Calculated properties

SiO2 [P6222], +2.4% biaxial strain in the (0001) plane by r²SCAN (remark: doubtful) → direction-averaged hole mass m$_{h}$ (harmonic mean) 2.497 m₀
SnBi$_{4}$Te$_{7}$ [P$\bar{3}$m1, no. 164], +2.4% biaxial strain in the (0001) plane by HSE06@PBE (remark: doubtful: the step to a band edge, which was taken from another method's bands, may not hold here) → calculated minimum direct energy gap 0.401 eV
Hf$_{2}$PtNiGe$_{2}$ [P$\bar{4}$m2, no. 115], +2% biaxial strain in the (001) plane by PW91 → calculated minimum direct energy gap 0.570 eV
MoSeTe, ultrathin sheet, +4.5% biaxial strain in its plane by PET-OMat-S (machine-learned potential) → E(ε) − E(0) 37.73 meV per atom, average in-plane stress (tensile positive) 3.615 N/m
spinel V$_{3}$O$_{4}$, -1.2% biaxial strain in the (001) plane by GGA-PBEsol → total magnetic moment per atom 0.9 μB per atom
ZrI$_{4}$ [P2/c, no. 13] by HSE06 → calculated minimum direct energy gap 2.604 eV
portlandite CaH$_{2}$O$_{2}$, -0.75% biaxial strain in the (0001) plane by PBE+D3(BJ) → lattice parameter a 3.561 Å, c 4.776 Å, calculated density 2.345 g/cm^3, mean NN distance 1.251 Å, distance from oxygen to the closest atom in its first coordination shell 0.973 Å, maximum distance from O to its first-shell neighbors 0.973 Å; vs experimental value: unstrained CaH2O2 (Cd(OH)2 type, P-3m1): a = 3.586, c = 4.88 Å (133 K, neutron diffraction); unstrained CaH2O2 (portlandite, P-3m1): density = 2.24 g/cm³
TiNbN$_{2}$ [P4/mmm, no. 123], -2.4% biaxial strain in the (001) plane by GGA-PBEsol → average DOS within approximately ±0.2 eV of the Fermi level 0.430 states/eV per atom, mean Fermi speed 8.015 10⁵ m/s, E(ε) − E(0) 28.41 meV per atom, average of the two in-plane principal stresses (tension taken as positive) -20.34 GPa